[DFT-r2SCAN] Au2AsPO8 (P-4): E_f = -1.1 eV/atom
[rev-vdW-DF2] BaMgAl2Si (Imm2, No. 44) (remark: doubtful: it includes the strain energy of another functional's geometry): E_f = -0.3 eV/atom
[DFT-PBEsol] ordered Sr0.5Ca0.5Co2Ga2 (F222, No. 22): E_f = -0.2 eV/atom
[DFT-r2SCAN] ordered Rb0.5K0.5SbS2 (C2, No. 5): E_f = -0.9 eV/atom